Simulation summary

With r²SCAN, we obtain for a (010)-cut slab of silver aluminum fluoride Ag2AlF5 (about 14 Å thick (on the ordered crystal's own axes)) an E_vac − E_VBM of 7.1 eV. Calculations on a 2D sheet of hafnium titanium tin sulfide HfTiSnS6 [R3, rhombohedral] (1 layer) with N12-SX yield a calculated Eg^dir of 1.898 eV and a hole effective mass mh* harmonically averaged over directions of 0.330 m₀. Calculations on the La(Y) defect (site 2 of 2) in yttrium bismuth telluride Y3BiTe2 [C2/m, monoclinic] (1 in 15) with LDA yield a DOS near EF (about ±0.4 eV) of 0.445 states/eV per atom. With GGA-PBEsol, we obtain for the neutral Ag(Pt) defect in Sc-Pt-Ag compound Sc3Pt2Ag3 [P31m, trigonal] (24-atom cell) a DOS near EF (about ±0.4 eV) of 0.590 states/eV per atom. With rVV10, we obtain for the Sc(In) defect (site 1 of 2) in indium telluride In3Te4 [R-3m, rhombohedral] (16.7% Sc) a DOS near EF (about ±0.4 eV) of 0.369 states/eV per atom. Calculations on the (11-20) CrTiSiN surface [R3m, rhombohedral] (5.8 Å film) with HSE06 yield a calculated band gap Eg of 0.0 eV. Calculations on the neutral V(Zr) defect (site 4 of 4) in hafnium zirconium nitride HfZr5N3 [Cmmm, orthorhombic] (36-atom cell) with GGA-PBEsol yield a DOS near EF (about ±0.4 eV) of 0.591 states/eV per atom. With GGA-PBEsol, we obtain for RaSr2PdO5 [Immm] a calculated band gap Eg of 0.0 eV. With GGA-PBEsol, we obtain for Ga7Al7O12F2 [P-1, triclinic] (middle pair) a DOS near EF (about ±0.4 eV) of 0.097 states/eV per atom. Calculations on the Pd(Cu) defect in iridium rhodium copper silicide IrRhCuSi [F-43m, cubic] (1 in 8) with LDA yield a DOS near EF (about ±0.4 eV) of 0.521 states/eV per atom. Calculations on the (11-20) alpha-MoB2 surface [P6/mmm, hexagonal] (4.5 Å film) with r²SCAN yield a DOS near EF (about ±0.2 eV) of 0.558 states/eV per atom. With GGA-PBEsol, we obtain for the Sn(Ga) defect in copper gallium bromide CuGaBr4 [I-4, tetragonal] (20% Sn) a calculated largest eigenvalue gap in the neighborhood of the Fermi level of 1.358 eV and a calculated highest occupied to lowest unoccupied eigenvalue gap of 0.079 eV. Calculations on the Ru-Co-Ir compound Ru4CoIr7 [C2, monoclinic] with HSE06 (remark: doubtful: it includes the strain energy of another functional's geometry) yield a formation energy referenced to the Immm phases of RuCo2 and RuIr2 of -1.204 meV per atom. Calculations on the (11-20) surface of CsRbCd2P2 [P-3m1] (8.8 Å film) with r2SCAN+D4+SOC yield a surface energy σ of 0.5 J m-2. With GGA-PBEsol, we obtain for the magnesium chromium oxide Mg2Cr2O7 [C2/m, monoclinic] a bulk modulus of 122 GPa. With optB88-vdW, we obtain for Sc2SbSe [Pnma, orthorhombic] a DOS near EF (about ±0.4 eV) of 0.529 states/eV per atom. With HSE06, we obtain for the (100) Cu2Ge3O8 surface [C2/m, monoclinic] (14.4 Å film) (remark: not the ground state) a largest local magnetic moment (spin contribution) of 0.786 μB. Calculations on CoPdNi2 [P-6m2] with GGA-PBEsol yield an elastic stiffness coefficient c12 of 167.8 GPa, an elastic stiffness coefficient c13 of 140.3 GPa, an elastic stiffness coefficient c33 of 373.2 GPa, an elastic stiffness coefficient c44 of 59.74 GPa, a largest local magnetic moment (spin contribution) of 1.823 μB and a Poisson's ratio from the Hill-averaged bulk and shear moduli of 0.334. With optB88-vdW, we obtain for Te3As4 [R-3m] (remark: doubtful) a DOS near EF (about ±0.4 eV) of 0.225 states/eV per atom. With PET-OMat-S (machine-learned potential), we obtain for the (11-20) surface plane of nickel copper fluoride NiCuF6 [R-3, rhombohedral] (9.7 Å film) a surface energy σ of 0.5 J m-2. With r²SCAN, we obtain for the Pb(Al) defect (4-fold site) in Ca-Ag-Al compound CaAgAl6 [P4/mmm, tetragonal] (1 in 24) a DOS near EF (about ±0.4 eV) of 0.245 states/eV per atom. With r2SCAN+SOC, we obtain for TiVMo2N4 [P-6m2] a DOS near EF (about ±0.2 eV) of 0.402 states/eV per atom. With rev-vdW-DF2, we obtain for the Pd-Ag-Sn compound Pd3Ag2Sn [P2/m, monoclinic] a DOS near EF (about ±0.4 eV) of 0.332 states/eV per atom. Calculations on ZrNi2Ge3 [I4/mmm] with PET-OMat-S (machine-learned potential) yield a lowest zone-centre optic mode frequency (negative when imaginary) of 58.23 cm^-1. With SCAN+rVV10, we obtain for the Ir(Mo) defect in A15 Mo3Si (1 in 24) a DOS near EF (about ±0.4 eV) of 0.491 states/eV per atom. Calculations on a neutral Pd-on-Sb antisite (5-fold site) in La2Pd4Sb3As [P-4m2] (30-atom cell) with r²SCAN yield a mean outward NN displacement Δr around the defect of 0.122 Å and a maximum host-atom displacement of 0.231 Å. With MACE-MPA-0+D3(BJ) (machine-learned potential), we obtain for InGa3TeSe3 [Cm, monoclinic] an atomic volume of 27 Å3/atom. Calculations on the neutral V(Pd) defect (next to 12 Pd) in Pd-Ni compound Pd7Ni [Fm-3m, cubic] (32-atom cell) with GGA-PBEsol yield a DOS near EF (about ±0.4 eV) of 1.584 states/eV per atom, a spin polarization near the Fermi level of -28.31 % and a largest local magnetic moment (spin contribution) of 0.945 μB. With r2SCAN+D3(BJ), we obtain for the neutral V(Pt) defect (site 1 of 3) in Pt3SnSeS7 [Cm, monoclinic] (24-atom cell, from the pure elements) a defect formation enthalpy ΔHf of 4.0 eV. Calculations on MnPSe4 [C2/m, monoclinic] with rVV10 yield a length of lattice vector a of 11.98 Å, a unit-cell parameter b of 3.555 Å, a c-axis length of 6.235 Å, a density of 5.101 g/cc, a mean nearest-neighbour distance of 2.476 Å and a lattice parameter β (conventional cell) of 99.79 degrees. With SevenNet-0+D3(BJ) (machine-learned potential), we obtain for ScSiGeTaO8 [I-4m2, tetragonal] a bulk modulus of 215 GPa. With HISS, we obtain for the (010) surface plane of barium palladium tin antimonide BaPd2SnSb [P2_1/m, monoclinic] (4.7 Å film) a workfunction of 3.8 eV.